Simulation summary

HSE06 on r2SCAN geometries run on amorphous In-Ga-Zn oxide (In:Ga:Zn = 1:4:1), Zn atom (bonded to 3 O; to 4 O without the defect; 2.55 Å from the defect) at an O vacancy (charge +2; the missing O was bonded to 1 In, 1 Ga and 1 Zn; nearest metals Ga at 2.4 Å, Zn at 2.6 Å, In at 2.6 Å, Ga at 2.8 Å and Ga at 2.9 Å) (remark: such values missed their lab check; a learned potential made the glass) finished: ⁶⁷Zn quadrupole coupling C_Q (eQV_zz/h) = 56.5 MHz
r2SCAN+rVV10 run on tetragonal (P42/nmc) HfO2 with Y on 6.25% of the cation sites and compensating vacancies on 1.56% of the O sites, with the dopants filling adjacent cation planes in turn, normal to the polar phase's c axis, stress-free, Hf30Y2O63 cell finished: mean Bader charge on O atoms = -1.38 e
PBEsol run on Al₀.₆₇Sc₀.₃₃N in the sodium chloride structure with Zn occupying 2.08% of the cation positions and O occupying 2.08% of the anion positions, stress-free, one quasi-random Al31Sc16ZnN47O cell (remark: the same calculation in r2SCAN+rVV10 missed its lab check) finished: energy relative to the wurtzite phase = 35.8 meV per formula unit
DD-r2SCAN run on cubic Y2O3 in Ia-3, vacancy of Y, on the Y site with 6 O neighbours at a mean 2.28 Å, net spin 1 μB at charge -2 and 0 μB at charge -3 (remark: one charge is never the lowest (negative U)) finished: mass-weighted displacement ΔQ between charge states -2 and -3 = 2.74 amu^½ Å, maximum atomic displacement between charge states -2 and -3 = 0.16 Å
HSE06 ΔSCF on r2SCAN+rVV10 geometries run on amorphous InGaZnO4 with 6.9 OH per nm², C atom (in C6H16N2Zr; bonded to 3 H and N; one of 2 alike) of the adsorbed product of the step O-H* + O-Zr(NEtMe)3* → (O)2Zr(NEtMe)2* + HNEtMe (earlier: Zr(NEtMe)4 binds at O-H and loses NEtMe as HNEtMe), coverage 0.86 per nm² (remark: its lab check passed, but had no case like this; one small patch, and a learned potential made the glass; the surface is metastable, as it has a lower form; the product may have lower forms) finished: C 1s binding energy (referenced to the vacuum level of the adsorbate-free surface, calibrated to one measured line) = 290.26 eV
HISS run on beta-silicon nitride, magnesium replacing silicon adjacent to an interstitial hydrogen atom (Mg_Si–Hᵢ), net spin 1 μB at charge 0 and 0 μB at charge -1, in a metastable form at charge -1 finished: mass-weighted displacement ΔQ between charge states 0 and -1 = 1.07 amu^½ Å, maximum atomic displacement between charge states 0 and -1 = 0.11 Å
r2SCAN run on interstitial N at the coincidence interface of tetragonal MoSi2(110) with O-terminated α-quartz SiO2(0001), most stable site, one solute atom per 1.59 nm², matched at 9:7 surface cells, rotated by 19°, SiO2 strained by 4.4% and 4% (remark: an idealized interface, with no sites tried inside the SiO2; the partner has distorted) finished: smallest N-Si spacing around the N solute = 1.77 Å, smallest N-Mo spacing around the N solute = 2.41 Å, Q_Bader(N solute) = -2.23 e, atomic volume of the N solute (Voronoi) = 12.7 Å^3
r2SCAN run on amorphous In-Zn oxide (In:Zn = 1:1), In atom (with a share of the trapped electrons; neighbours O at 2.08, 2.11 and 2.28 Å; nearest metal In at 2.82 Å; 3.17 Å from the defect) at interstitial H (charge -1; as a hydroxyl; nearest metals In at 2.6 Å, In at 2.7 Å, In at 3.2 Å, In at 3.2 Å and In at 3.4 Å) (remark: such values missed their lab check, which had only other elements; a learned potential made the glass; it may ionize in a larger cell; metals trap two of the electrons, and in HSE06 such forms are almost never as stable as charge +1) finished: ¹¹⁵In NQCC (C_Q) = 360 MHz, quadrupole asymmetry parameter η = 0.81
ωB97X-D3(BJ) run on transition state of the gas-phase protolysis MoHCp(CO)3 + N2H4 → MoH(NH2NH)(CO)3 + CpH, singlet path finished: interatomic distance R(H-C) of the incipient bond = 1.34 Å, MBO of the forming H–C bond = 0.56
rev-vdW-DF2 run on Si₃H₈* → SiH₃SiH₂* + SiH₃* on C54-TiSi₂(111) (Si-terminated) with 5.9 I/nm² preadsorbed, 1.36 nm² cell (remark: the layer has a lower arrangement that the search missed; the layer rearranges into a higher form than its reference, and a lower one may exist) finished: silicon–silicon distance in the transition structure (bond being broken) = 2.63 Å, abs(ν_imag) at the TS, rigid slab = 84 1/cm, Q_ads^TS (Bader, net) = -0.31 e, change in forward activation energy on including zero-point energy = -0.04 eV
HSE06 run on O vacancy with added H near the amorphous HfO₂/amorphous SiO₂ interface, 2.0 Å into the amorphous HfO2 from interface 1 (remark: one site in one model; not checked against measurements) finished: binding energy of H relative to a free H atom (positive if bound), charge state 0 before and after binding = 2.34 eV
PBEsol ΔSCF on r2SCAN+rVV10 geometries run on clean (111) surface of Cu₂O, surface Cu atom (bonded to O and H, and to C of the adsorbate; 0.7 Å below the adsorbate-free surface's top heavy atom) beside reacted SiH2(NHtBu)2 (split into C8H21N2Si (on Cu and O) and OH (with O from the slab, with no bond to the surface)), coverage 0.81 per nm² (remark: its lab check passed, but had no case like this; another termination may be more stable; the surface is metastable, as it has a lower form; includes a rearrangement of the slab; its calibration, in a metal, may not carry over; other products may be lower; less sure for a transition metal in a compound) finished: Cu 2p3/2 binding energy (referenced to the vacuum level of the adsorbate-free surface, calibrated to one measured line) = 937.60 eV